Calculated properties

r2SCAN gives a defect pair of a substitutional W impurity at the Hf site and a native O interstitial in monoclinic HfO2 in P21/c (lowest-energy structure taken separately for each charge) (remark: not checked against measurements) a relaxation volume ΔV_rel of the -1 charge state, Fermi energy at the valence band edge of -2.2 Å^3 and a relaxation volume in charge state -1 with the Fermi level at the conduction band minimum of -3.1 Å^3.

CCSD(T)//ωB97X-D3(BJ) gives the gas-phase ion-pair formation e⁻ + SnMe2F2 → SnMeF2⁻ + CH3⁺ + e⁻ (remark: not checked against measurements) a 0 K thermochemical limit for the reaction of 9.90 eV.

ωB97M-V//ωB97X-D3(BJ) predicts that gaseous MnI(CO)3 (name: tricarbonyliodomanganese) (remark: not checked against measurements; far from the other functionals; a ground state's spin is unsure) has an AIE of 6.71 eV.

r2SCAN gives LiTaO3 in R3c (LiNbO3-type, uniaxial tension along [2-1-10], other stress components relaxed) (remark: not checked against measurements) an engineering strain corresponding to the ideal tensile strength of 8.1 %.

PBEsol gives wz-GaN with a cation-site In concentration of 50% (zero external stress, single Ga24In24N48 SQS cell, concerted ferroelectric switching via layered hexagonal geometry) (remark: the same calculation in r2SCAN+rVV10 missed its lab check; real films switch at far lower fields) an Ec,int from the path's maximum slope, forward direction of 33.2 MV/cm and an ideal coercive field from the steepest point of the switching energy profile, backward of 33.0 MV/cm.

HSE06 on r2SCAN+rVV10 geometries predicts that Zr-doped monoclinic HfO2 (space group P21/c), 25% of cation sites, with the dopants filling adjacent cation planes one after another normal to the b axis of the polar phase (Hf24Zr8O64 supercell, zero stress) has a calculated band gap (counting any defect levels) of 5.54 eV.

r2SCAN predicts that Ir on Si's site in beta-Si3N4 in P63/m (remark: this charge state isn't settled) has a Bader charge on Ir for defect charge state q = -1 of 1.04 e.

RPBE//rev-vdW-DF2 gives the reaction 3 MoO2F2(g) + 4 CO(g) → Mo(s) + 2 MoOF3(g) + 4 CO2(g) (remark: this method missed its lab check, putting depositions too far uphill) a ΔE_elec of reaction of -1.15 eV, a Gibbs reaction energy at 200 °C, all gases at 1 bar each of -0.09 eV, a Gibbs reaction energy at 300 °C, all gases at 1 bar each of 0.07 eV and a Gibbs reaction energy at 400 °C, all gases at 1 bar each of 0.23 eV.

PBEsol gives the band of the symmetric Si-H stretch of SiH3 bonded to Ge (one mode per cell) at the reacting site after the step SiH4(g) → SiH3* + H* (at the two atoms of one dimer (bare Si and bare Ge)) on otherwise H-covered Si(001)-2×1 (2.4 nm² cell) (remark: not checked against measurements; the product may have lower forms; rough, from few k-points) an in-plane infrared intensity Ix + Iy per cell of 38 km/mol.

r2SCAN+rVV10 predicts that a surface O atom (bonded to H and 2 Al; accepting an H bond from O, donating an H bond to Cl; 2.5 Å below the adsorbate-free surface's top heavy atom) beside intact adsorbed TaCl5 on amorphous Al2O3 with a surface OH density of 7.2 nm⁻² (adsorbed at a surface density of 0.90 × 10¹⁴ per cm²) (remark: one small patch, and a learned potential made the glass; the surface is metastable, as it has a lower form; a bond of the surface opens) has a d(O–H) of 1.00 Å, a minimum O–Al bond length of 1.80 Å, a length of the longest oxygen–aluminum bond of 1.82 Å, a H···A contact length of the donated hydrogen bond (A = Cl) of 1.96 Å and a length of the hydrogen bond accepted from oxygen, measured between H and the acceptor of 1.87 Å.

rev-vdW-DF2//r2SCAN+rVV10 predicts that the reaction PH3(g) → PH2* + H* (dissociative adsorption) at the two atoms of one dimer (bare Si and bare Si) on clean Si(001)-(2×1) with a single substitutional Ge in the top layer, at the nearest equivalent site not directly bonded to the reaction site (surface cell area 2.36 nm²) (remark: not checked against measurements) has a reaction energy from separated reactants to product of -2.12 eV.

HSE06 gives oxygen-vacancy–hydrogen complex near the interface of an amorphous Al2O3 film on amorphous InGaZn4O7 (at a depth of 0.7 Å in amorphous Al2O3 from interface 1) (remark: one site in one model; the passivant doesn't stay bonded at the defect; its depth differs with its charge) a total spin moment in charge state +2 of 1 μ_B, a d(H–O), shortest bond of the H atom, q = +2 of 1.014 Å, an intrinsic atomic orbital (IAO) partial charge of H in charge state +2 of 0.40 e and a Hirshfeld spin moment of the Al atom carrying the most spin, charge state +2 of 0.31 μ_B.

BEEF-vdW on rescaled rev-vdW-DF2 geometries predicts that Mo/Si-terminated tetragonal MoSi2(110) with one Mo atom at 4.6 Å depth replaced by Pt (remark: the same calculation in rev-vdW-DF2 missed its lab check on pure metals) has a formation energy of substitutional Pt on the Mo site (referenced to the elemental solids) of 1.99 eV.

HISS predicts that interstitial B in 4H-SiC in P63mc (net spin 1 μB at charge +2 and 0 μB at charge +1) has a configuration-coordinate difference ΔQ between the q = +2 and q = +1 equilibrium geometries of 1.03 amu^½ Å and a peak atomic displacement for the +2/+1 charge-state pair of 0.17 Å.

B3LYP-D4/C-PCM gives the aqueous cleavage of the Si-N bond of Si(OH)3-NH2 (a cluster model of silicon nitride) by H3PO4 with H3O⁺ (3 further explicit waters, etchant at 1 mol/L, its parts already together, associative path) (remark: this method missed its lab check; ωB97M-V's Si-N barriers are far below those from measured etch rates) an increase in Gibbs energy at 25 °C across the pair of points setting the barrier in ωB97M-V of 11.8 kJ/mol.

r2SCAN+rVV10 predicts that an inhibitor layer of (dimethylamino)trimethylsilane (bound by SiMe3(NMe2) → SiC5H14N* + ½ H2) on bare Cu(110) surface (supercell area 1.08 nm², surface density 0.9 molecules per nm²) has a Φ of 3.49 eV.